First-principles data

compound, space group, theory, remark, energy of formation [eV/atom]
PtNi2Ga, I-4m2, DFT-PBEsol, -, -0.38
Ag2 Ca1 Cl6 Sr1, "R3, #146", MACE-MPA-0 (machine-learned potential), -, -1.75
Ti4Pt4SnSi3, I-42m, PET-OMAD-S (machine-learned potential), -, -0.94
Ga1 Ge1 Mo6, "Pm-3, #200", vdW-DF2, doubtful: it includes the strain energy of another functional's geometry, 0.10
Ag1 Au1 Cu1 Pd1, "I-4m2, #119", PET-OMat-S (machine-learned potential), -, -0.08
Cu1 Ga2 Li1 S3 Se1, "P1, #1", DFT-PBEsol, -, -0.79
ordered SnS0.4Se0.6, "R-3m, #166", optB88-vdW, doubtful: it includes the strain energy of another functional's geometry, -0.52
Al2 Pd1 Pt1, "Fm-3m, #225", MS2, doubtful: it includes the strain energy of another functional's geometry, -0.94
C6 Si5 Ti1, "R3, #146", MS1, -, -0.17
Al5 Co2 Ru3, "P2/m, #10", DFT-PBEsol, -, -0.62
B1 Ga3 In2 P6, "Pmm2, #25", DFT-HSE06, doubtful: it includes the strain energy of another functional's geometry, -0.26
Cu3 In2 Zr2, "R-3m, #166", SevenNet-l3i5 (machine-learned potential), -, -0.08